Computed values

* *CH3NC → *CH2NC + *H on the Co/Si-terminated CoSi(100) facet: rev-vdW-DF2 stretched C-H bond length in the TS geometry (bond breaking) 1.65 Å, ν‡ (magnitude of the imaginary frequency, fixed slab) 831 cm^-1, q_ads(TS), net Bader charge -0.49 e, zero-point energy correction to the forward activation energy -0.15 eV